DFT results

With GGA-PBEsol, we obtain for a neutral Si vacancy (site 3 of 3) in Hf2Si3C5 (P3m1) (30-atom cell, from the pure elements) a defect formation energy of 7.2 eV.
Calculations on the (001) surface of ZrGeO4 (I41/a) (10.5 Å film) with GGA-PBEsol yield a mean distance to the nearest neighbour of 1.835 Å, a distance between the film's outermost nuclei of 9.690 Å and a shortest distance between two atoms of 1.779 Å.
Calculations on Au4Pb2AsP2Sb (Cm) with TPSS yield a density of states within about 0.4 eV of the Fermi level of 0.346 states/eV per atom.
With PBE+D3(BJ), we obtain for PtSe4Ti (P-3m1) a lattice constant a of 3.638 Å and a lattice constant c of 10.83 Å.
Calculations on a C dopant on a N site (site 2 of 6) in Al2InN6Sc2Y (P1) (doped with 8.33% carbon) with r2SCAN+rVV10 yield a net spin moment of the cell of 1 μB and a largest spin moment on one atom of 0.401 μB.
With PBE+D4, we obtain for a neutral P vacancy defect in As2GaIn2P (P3m1) (24-atom host supercell, chemical potentials taken from the elemental phases) (remark: doubtful: it includes the strain energy of another functional's geometry) a defect formation energy of 2.1 eV.
Calculations on a Nb dopant on a Ti site in baddeleyite-type titanium dioxide (P2_1/c) (doped with 25% niobium) with GGA-PBE yield a lattice constant a of 4.914 Å, a lattice constant b of 4.954 Å, a lattice constant c of 5.129 Å, a mean distance from the doped site to its 7 nearest neighbours of 2.061 Å and a change in volume per atom of 2.525 %.
With GGA-PBE, we obtain for In2La3Sc(10-10) surface (P-3m1) (19.2 Å thin film) a density of states within about 0.2 eV of the Fermi level of 1.215 states/eV per atom.
Calculations on the (001) surface of HfOS (P213) (5.6 Å film) with GGA-PBEsol yield a surface energy of 1.4 J/m2.
Calculations on AuCuSe8Zr4 (F-43m) with GGA-PBEsol (remark: doubtful) yield a density of states within about 0.4 eV of the Fermi level of 0.394 states/eV per atom.
Calculations on InN3ScY (Imm2) with MACE-MPA-0+D3(BJ) (machine-learned potential) yield a volume of 13 Å³/atom.
With MS2, we obtain for the (001) surface of rutile GeO2 (P42/mnm) (8.7 Å film) an electron affinity of 6.6 eV.